Crystal & Case & Method & Remark & Result \\
\hline
bare Cu(111) & reaction HfCl4 → HfCl3* + Cl* at a full inhibitor layer of 1-hexene (bound by BuCHCH2 → C6H11* + ½ H2; 2.7 per nm²), 1.48 nm² cell & optB88-vdW//r²SCAN+rVV10 & not checked against measurements; the inhibitors move aside, over an unknown barrier & adsorbed-product state energy with respect to the isolated reactants -0.77 eV \\
bare W(110) surface & reaction Hf(MeCp)2Me(OMe) → Hf(MeCp)2(OMe)* + Me* (Hf(MeCp)2Me(OMe) = methoxo(methyl)bis(methylcyclopentadienyl)hafnium) at a full inhibitor layer of aniline (bound by aniline → C6H6N* + ½ H2; 2.7 per nm²), A = 1.48 nm² per cell & optB88-vdW//r²SCAN+rVV10 & not checked against measurements; a product has no bond to the surface, and might desorb & adsorbed-product state energy with respect to the isolated reactants 1.90 eV \\
Si$_{0.5}$Ge$_{0.5}$(100) carrying OH on the Si and H on the Ge of each dimer, alternately on either side of the row & reaction MoO2Cl2 → MoOCl2(H)* + O* (in which the surface's Si-Ge bond parts, with what it took from the surface in brackets) at a full inhibitor layer of (dimethylamino)trimethylsilane (bound by SiMe3(NMe2) + H* → SiC3H9* + C2H7N; 3.3 per nm²), less one molecule per cell,, A = 1.22 nm² per cell & r²SCAN+rVV10 & not checked against measurements; one random arrangement of the alloy; other bonds change too & adsorbed-product state energy with respect to the isolated reactants -1.07 eV \\
amorphous HfO$_2$ surface bearing 6.7 OH groups per nm² & reaction O-H* + Si3H8 → O-SiH(SiH3)2* + H2, A = 1.19 nm² per cell & ωB97M-V//r²SCAN+rVV10 & not checked against measurements; one patch of a glass that a learned potential made & adsorbed-product state energy with respect to the isolated reactants -1.34 eV; energy of the separated products relative to the separated reactants -1.21 eV; gaseous product desorption energy 0.13 eV \\
bare Pt(111) surface & reaction C4H9S* → C4H9* + S* at a full inhibitor layer of butanethiol (bound by BuSH → C4H9S* + ½ H2; 5.4 per nm²), A = 1.67 nm² per cell & r²SCAN+rVV10 & this method missed its lab check on layers' densities and losses; the products may lie far above their lowest places; the reference surface relaxed to a lower form & reaction energy with products adsorbed 0.04 eV \\
bare Ru(0001) surface & reaction [C6H9]* + RuO4 → [C6H9]O2RuO2* at a full inhibitor layer of 1-hexyne (bound by BuCCH → C6H9* + ½ H2; 6.3 per nm²), less one molecule per cell,, A = 1.57 nm² per cell & optB88-vdW//r²SCAN+rVV10 & not checked against measurements & adsorbed-product state energy with respect to the isolated reactants -2.14 eV \\
a-TiO$_2$, 4.1 OH·nm⁻², with O-Ru(C$_5$H$_5$)* from ruthenocene (O-H* + RuCp2 → O-Ru(C$_5$H$_5$)* + CpH) & reaction Ru(C5H5)* + H2 → RuH* + CpH, A = 1.46 nm² per cell & optB88-vdW//r²SCAN+rVV10 & not checked against measurements; a structure isn't fully relaxed; one patch of a glass that a learned potential made; the reference surface relaxed to a lower form & energy of the separated products relative to the separated reactants 2.97 eV \\
pristine TiN(100) & reaction [C6H6N]* + Si2Cl6 → Cl* + [C6H6N]Si(SiCl3)Cl2 at a full inhibitor layer of aniline (bound by aniline → C6H6N* + ½ H2; 4.5 per nm²), A = 1.78 nm² per cell & optB88-vdW//r²SCAN+rVV10 & not checked against measurements; other bonds change too & energy of the separated products relative to the separated reactants 0.36 eV \\
dried a-SiO$_2$ substrate with strained Si exposed at the surface and free OH at 1.4 groups/nm² & reaction O-H* + Hf(MeCp)2Me(OMe) → O-Hf(MeCp)2Me* + MeOH (Hf(MeCp)2Me(OMe) = methoxo(methyl)bis(methylcyclopentadienyl)hafnium), A = 1.45 nm² per cell & r²SCAN+rVV10 & not checked against measurements; one patch of a glass that a learned potential made; the slab has a lower form & energy of the separated products relative to the separated reactants -0.88 eV \\
bare NiSi(010) slab cut from the Pnma cell with b as its shortest edge & reaction C5H14NSi* → CH2* + C4H12NSi* at a full inhibitor layer of (dimethylamino)trimethylsilane (bound by SiMe3(NMe2) → SiC5H14N* + ½ H2; 0.9 per nm²), A = 1.13 nm² per cell & optB88-vdW//r²SCAN+rVV10 & r2SCAN+rVV10 missed its lab check on layers' densities and losses; the products may lie far above their lowest places; the slab has a lower form & reaction energy with products adsorbed 0.98 eV \\
amorphous Si$_3$N$_4$, surface groups: 4.3 NH$_2$/nm² + 4.3 NH/nm² & reaction N-H* + HfCp(NMe2)3 → N-Hf(NMe2)3* + CpH (HfCp(NMe2)3 = (cyclopentadienyl)tris(dimethylamido)hafnium), A = 1.16 nm² per cell & HSE06-D3(BJ)//r²SCAN+rVV10 & not checked against measurements; its edge-sharing tetrahedra may be unusually reactive; one patch of a glass that a learned potential made; the slab has a lower form & adsorbed-product state energy with respect to the isolated reactants -0.83 eV; energy of the separated products relative to the separated reactants -0.39 eV; gaseous product desorption energy 0.44 eV \\
amorphous RuO$_2$ film on Ru(0001) bearing 3.8 OH/nm² (model of the native oxide on Ru) & reaction C2H3O2* → CH3* + CO2 at a full inhibitor layer of acetic acid (bound by AcOH + OH* → C2H3O2* + H2O; 3.8 per nm²), A = 1.57 nm² per cell & rev-vdW-DF2//r²SCAN+rVV10 & r2SCAN+rVV10 missed its lab check on layers' densities and losses; its electronic state is in doubt; one patch of a glass that a learned potential made & reaction energy with products adsorbed 1.19 eV; ΔE$_{rxn}$ to the separated products 1.71 eV; gaseous product desorption energy 0.52 eV \\
rutile SnO$_2$(110) with 4.7 nm⁻² terminal OH and 4.7 nm⁻² bridging OH & reaction O-[C3H9Si]* + HfCl4 → O-HfCl3* + [C3H9Si]Cl at a full inhibitor layer of (dimethylamino)trimethylsilane (bound by SiMe3(NMe2) + H* → SiC3H9* + C2H7N; 2.3 per nm²), A = 1.29 nm² per cell & optB88-vdW//r²SCAN+rVV10 & not checked against measurements; sensitive to the slab's thickness & adsorbed-product state energy with respect to the isolated reactants -0.04 eV; energy of the separated products relative to the separated reactants -0.05 eV \\
OH-terminated hexagonal La$_2$O$_3$(0001) at a coverage of 10.0 OH nm⁻² & reaction O-H* + Hf(NMe2)4 → O-Hf(NMe2)3* + HNMe2 (Hf(NMe2)4 = tetrakis(dimethylamido)hafnium), A = 1.20 nm² per cell & optB88-vdW//r²SCAN+rVV10 & not checked against measurements; other bonds change too; the slab has a lower form; the surface has many forms, and lower ones may exist & adsorbed-product state energy with respect to the isolated reactants -2.25 eV; energy of the separated products relative to the separated reactants -1.92 eV; gaseous product desorption energy 0.33 eV \\
bare cubic TaN(100), distorted & reaction Ru(dmbd)(CO)3 → RuC9H10O3* (in which its C bonds to the surface's N; Ru(dmbd)(CO)3 = tricarbonyl(2,3-dimethylbutadiene)ruthenium), 1.54 nm² cell & optB88-vdW//r²SCAN+rVV10 & not checked against measurements; a structure isn't fully relaxed; its electronic state is in doubt; the ideal slab's distortion is peculiar to this cell & adsorbed-product state energy with respect to the isolated reactants -2.48 eV \\
amorphous Al2O3 with 7.2 OH per nm², carrying the product of O-H* + MoCp2H2 → O-MoH2(C5H5)* + CpH & reaction MoH2(C5H5)* + H2 → MoH3* + CpH, A = 1.11 nm² per cell & rev-vdW-DF2//r²SCAN+rVV10 & not checked against measurements; one patch of a glass that a learned potential made; the slab has a lower form & adsorbed-product state energy with respect to the isolated reactants 0.51 eV; energy of the separated products relative to the separated reactants 3.24 eV; annealed-surface reaction energy, separated reactants to separated products 2.98 eV; gaseous product desorption energy 2.73 eV \\